Simulation summary

- KCuS in Pnma: r2SCAN+rVV10 heat capacity per unit mass at constant volume and 298 K 0.517 J/g·K
- α-cadmium chromate: r²SCAN heat capacity per unit mass at constant volume and 298 K 0.484 J/g·K
- SrIn2O4 in Pnma: r²SCAN heat capacity per unit mass at constant volume and 298 K 0.378 J/g·K
- Ag2GaBSe4 in I-4: r²SCAN heat capacity per unit mass at constant volume and 298 K 0.297 J/g·K
- Zn2PtO4 in P4_322: r²SCAN heat capacity per unit mass at constant volume and 298 K 0.343 J/g·K
- BaGe2F6 in C2/c: r²SCAN heat capacity per unit mass at constant volume and 298 K 0.498 J/g·K
- Li3Ni2SbO6 in C2/m: r2SCAN+U heat capacity per unit mass at constant volume and 298 K 0.648 J/g·K
- Be2(BO3)F in R-3c: r²SCAN heat capacity per unit mass at constant volume and 298 K 0.968 J/g·K
- Sr7Zr(BO3)6 in R-3: r²SCAN heat capacity per unit mass at constant volume and 298 K 0.519 J/g·K
- cesium hexachloroplumbate(IV) in Fm-3m: r2SCAN+rVV10 heat capacity per unit mass at constant volume and 298 K 0.314 J/g·K
- SrBiVO5 in P-1: r²SCAN heat capacity per unit mass at constant volume and 298 K 0.365 J/g·K
- RbNa2BO3 in Pmmn: r²SCAN heat capacity per unit mass at constant volume and 298 K 0.689 J/g·K
- Y2V2O7 in P-1: r2SCAN+U heat capacity per unit mass at constant volume and 298 K 0.533 J/g·K
- Li2SO4·H2O in P2_1: r²SCAN heat capacity per unit mass at constant volume and 298 K 1.14 J/g·K
- SrGe4O9 in P321: r²SCAN heat capacity per unit mass at constant volume and 298 K 0.476 J/g·K
- RbCr5S8 in C2/m: r²SCAN heat capacity per unit mass at constant volume and 298 K 0.514 J/g·K
- Ba2ZnAs2 in Ibam: r2SCAN+rVV10 heat capacity per unit mass at constant volume and 298 K 0.248 J/g·K
- ScZrV2O6 in P1: r2SCAN+U heat capacity per unit mass at constant volume and 298 K 0.571 J/g·K
- Rb2K2HgSb2 in R-3m: r2SCAN+rVV10 heat capacity per unit mass at constant volume and 298 K 0.248 J/g·K
- SrMgCo(PO4)2 in P-1: r2SCAN+U heat capacity per unit mass at constant volume and 298 K 0.608 J/g·K
- In2Cr3F8 in P-1: r2SCAN+U+rVV10 heat capacity per unit mass at constant volume and 298 K 0.527 J/g·K
- K2CuP in Cmcm: r2SCAN+rVV10 heat capacity per unit mass at constant volume and 298 K 0.548 J/g·K
- Rb2Pb3I8 in C2/m: r2SCAN+rVV10 heat capacity per unit mass at constant volume and 298 K 0.178 J/g·K
- Ba2CaGa2P4 in C2/m: r2SCAN+rVV10 heat capacity per unit mass at constant volume and 298 K 0.360 J/g·K